First-principles data

formula, symmetry, case, theory, remark, result
Al4Co5Fe, P4/mmm, -, DFT-r2SCAN, -, magnetic moment 0.6 Bohr magnetons per atom
Al3CoSn2Y3, P-62m, "(10-10) facet, film 12.4 angstroms in thickness", DFT-HSE06, -, theoretical energy band gap 0.0 eV
IrMgZn2, I4/mmm, -, DFT-r2SCAN, -, average volume per atom 14 Å^3/atom
hexagonal diamond elemental silicon, P63/mmc, "substitutional W impurity, 1 of 36 replaced", DFT (LDA), -, total spin moment ms of the cell 2 μB; largest local spin magnetic moment μ_spin 1.269 μB
Zr2Si, I4/mcm, "Y substituting for Zr, 25% Y", PBEsol+SOC, -, D(E) averaged from about 0.4 eV below to about 0.4 eV above EF 0.943 states/eV per atom
AuCu2GeMg4, C2/m, -, DFT-r2SCAN, -, average volume per atom 16 Å^3/atom
CaNRh, P42/mmc, "substitutional Ga on the Rh site, 1 of 8 replaced", mBEEF, -, D(E) averaged from about 0.4 eV below to about 0.4 eV above EF 0.412 states/eV per atom
AlO9Sr3Ti2, P-3m1, "substitutional W on the Ti site, 1 of 6 replaced", HISS, -, D(E) averaged from about 0.4 eV below to about 0.4 eV above EF 0.207 states/eV per atom
BaPtSr, P3m1, "(11-20) facet, film 4.4 angstroms in thickness", DFT-HSE06, -, ionisation energy 2.4 eV
FeMn2Sn3, Cmmm, "substitutional Al on the Sn site (site 1 of 2), 1 of 18 replaced", DFT-r2SCAN, -, D(E) averaged from about 0.4 eV below to about 0.4 eV above EF 0.535 states/eV per atom; spin polarization near the Fermi level -13.08 %; total spin moment ms of the cell 50.83 μB; largest local spin magnetic moment μ_spin 3.506 μB
AuV6, R-3, "(10-10) facet, film 16.1 angstroms in thickness", DFT-PBEsol, -, workfunction 4.4 eV
AsHfPZr, P-3m1, "(11-20) facet, film 5.5 angstroms in thickness", DFT-PBEsol, -, workfunction 4.1 eV
thulium (Tm), -, "(001)-oriented film, roughly 8 Å in thickness, outermost Tm sites occupied by La", DFT-PBEsol, doubtful, magnetic moment 0.5 Bohr magnetons per atom
Y7ScO12, Pm, -, MACE-MPA-0 (machine-learned potential), -, formation energy -3.6 eV per atom
epsilon-FeSi-type nickel monosilicide, -, "substitutional In on the Ni site, 1 of 16 replaced", DFT-HSE06, -, D(E) averaged from about 0.4 eV below to about 0.4 eV above EF 0.229 states/eV per atom
AgAlY, P31m, -, DFT-r2SCAN, -, lattice parameter a 7.238 angstrom; unit-cell edge length c 4.218 angstrom
Co4Fe4Ge3Si, Pm, -, vdW-DF-cx, doubtful: it includes the strain energy of another functional's geometry, formation energy -0.2 eV per atom
Ru2NiCuAl4, I4mm, "(100) surface, 8.0 Å film", HSE12s, doubtful: it includes the strain energy of another functional's geometry, surface energy γ 2.1 J m⁻²
MgRhY, P-62m, -, DFT-PBEsol, without LO-TO splitting, highest phonon wavenumber at q = 0 (without LO–TO splitting) 311 cm-1
ruthenium monohydride (RuH), Fm-3m, "(1 1 0) facet, film 11.2 angstroms in thickness", DFT-PBEsol, -, D(E) averaged from about 0.2 eV below to about 0.2 eV above EF 0.700 states/eV per atom
Ti3TaC2N2, R-3m, "neutral Ta vacancy, 32-atom cell, from the pure elements", PET-OMAD-S (machine-learned potential), -, E_form 5.9 eV
stannite copper cadmium tin selenide, I-42m, "substitutional Te on the Se site, 1 of 16 replaced", DFT-HSE06, doubtful: it includes the strain energy of another functional's geometry, substitution energy E_sub 0.4 eV
GeMn6N2Zn, P4/mmm, "neutral Zn-on-Ge antisite, supercell of 40 atoms", HSEsol, -, total spin moment ms of the cell 87.69 μB; largest local spin magnetic moment μ_spin 3.535 μB
La4SrTe5, I4/mmm, "(1 0 0) facet, film 6.8 angstroms in thickness", DFT-PBEsol, -, workfunction 2.8 eV